Simulation summary

When a neutral selenium vacancy (V_Se) (site 2 of 2) in Mo2 S1 Se2 Te1 (#156) (24 atoms per supercell, pure elements as reference) is calculated with DFT-PBEsol (remark: doubtful: it includes the strain energy of another functional's geometry), the energy of formation is 3.16 eV. When Ge (diamond cubic, Fd-3m) is measured, the vacancy formation energy is 2 eV (approximate, charged vacancies, quenching). When a neutral lattice vacancy (V_Ge) in diamond-cubic Ge (#227) (32 atoms per supercell, pure elements as reference) is calculated with AM05 (remark: doubtful), the energy of formation is 2.72 eV.